Formula & System & Method & Maximum spin population on an individual dimethylamide ligand from Hirshfeld analysis & Hirshfeld spin population on the siloxo ligand \\
\hline
gaseous Ti(NMe2)3(OSiH3)⁺ & doublet, cation of: tris(dimethylamido)(siloxo)titanium & ωB97X-D3(BJ) & 0.91 & 0.00 \\